When an F atom (in F2HN, which has no bond to the surface; bonded to N; one of 2 alike) of reacted NF3 (split into F2HN (with H from the slab, with no bond to the surface) and F (on Ti)) on (111) surface of TiN with a full NH overlayer where the next nitrogen layer would lie (surface coverage 1.08 nm⁻²) is calculated with r²SCAN ΔSCF on r²SCAN+rVV10 geometries (remark: not checked against measurements; an idealized termination; other products may be lower), the F 1s BE shift, initial-state part (adsorbate-free surface WF added, reference: F bonded to N in gas-phase NF3) is -2.52 eV. When the reaction Al(N(CH3)2)2(Me-amd)* → Al(N(CH3)2)(Me-amd)* + N(CH3)2* on Al/Cu-terminated η2-CuAl(001) (axes b < c < a) (Me-amd: N,N'-dimethylacetamidinate) is calculated with rev-vdW-DF2 (remark: the barrier may be too low, as DFT didn't follow the whole path), the transition-state Al–N bond length for the bond being broken is 2.90 Å, the abs(ν_imag) at the TS, rigid slab is 107 1/cm, the net Bader charge on the adsorbate in the activated complex is -0.59 e and the ZPE correction to the forward barrier is -0.07 eV. When the reaction MoH2Cp2* → MoH2(cyclo[CCHCHCHCH])(Cp)* + H* on Mo(321) precovered with 10.8 H per nm² (1.67 nm² cell) is calculated with harmonic transition-state theory on r²SCAN+rVV10//rev-vdW-DF2 (remark: the same calculation in rev-vdW-DF2 missed its lab check on clean surfaces' barriers; an adsorbate's ring lies on the surface, and has nearly left its metal; may be too fast, as any rise to the separated fragments isn't counted), the log10 of the forward rate constant in s⁻¹ at 200 °C is 10.1, the log10 of the forward rate constant in s⁻¹ at 300 °C is 10.5 and the log10 of the forward rate constant in s⁻¹ at 400 °C is 10.8. We ran RPBE on rescaled rev-vdW-DF2 geometries on a single Sc-for-Rh substitution in the uppermost atomic plane of Rh(100) (remark: the same calculation in rev-vdW-DF2 missed its lab check on pure metals) and found that its formation energy of substitutional Sc on the Rh site (referenced to the elemental solids) is -2.48 eV and its segregation energy relative to the equivalent site 3.7 Å below the surface (negative if this site is favored) is -0.66 eV. We ran PBEsol ΔSCF on r²SCAN+rVV10 geometries on an In atom (in C2H6In; bonded to 2 C, and to 3 Cu of the surface) of the adsorbed product of the step InMe3 → InMe2* + Me* on bare (111)-oriented copper surface (surface coverage 1.14 nm⁻²) (remark: not checked against measurements; the product may have lower forms) and found that its work-function-corrected In 3d5/2 core-level shift relative to In bonded to 3 C in gaseous InMe3 (adsorbate-free surface Φ added) is -1.88 eV. We ran B3LYP-D4/C-PCM with no outer waters on aqueous [Mg(C2HO4)(H2O)4]⁺ (octahedral, singlet, ligand bound by 2 carboxyl O, protonated at carboxyl O; ligand, in any protonation state: oxalate) and found that its O–H bond length for the most positively charged H is 0.982 Å, its ZPE is 354.5 kJ/mol and its Mg coordination number is 6. We ran PW6B95-D3(BJ)//ωB97X-D3(BJ) on the gas-phase protolysis Ta(NH2)2Br3 + NH3 → Ta(NH2)3Br2 + HBr (remark: the same calculation in ωB97M-V missed its lab check on transition metals' reaction enthalpies) and found that its enthalpy of reaction at 298 K is 56.5 kJ/mol. When an Ag_i center in α-Ga2O3 [No. 167] is calculated with HSE06 hybrid DFT (remark: a lower state may be missing; the carriers may be the host's own; a charge may not be stable; the guest may have taken a host atom's site; this method missed its lab check), the most positive thermodynamically stable charge state is 4 e.